Computed values

| Formula | Symmetry | System | Functional | Remark | a_iso(²⁷Al) [MHz] | ²⁷Al dipolar hyperfine coupling b (A∥ = a_iso + 2b) [MHz] |
|---|---|---|---|---|---|---|
| alpha-Al2O3 | R-3c | C on Al's site next to F on O's site, charge +1, spin 1/2, about C1 symmetry, nucleus: Al with 6 O at 1.77 to 2.15 Å, 3.12 Å from the atom with the most spin | r²SCAN on HSE06 geometries | the isotropic part lacks core polarization | 16.2 | 1.47 |
| wurtzite AlN | P63mc | Hf on Al's site next to Hf on Al's site, charge 0, spin 1, about Cs symmetry, nucleus: Al with 4 N at 1.80 to 1.90 Å, 3.28 Å from the atom with the most spin | DD-PBE0 on HSE06 geometries | the ground state is unsure; the isotropic part lacks core polarization | 36.2 | 2.04 |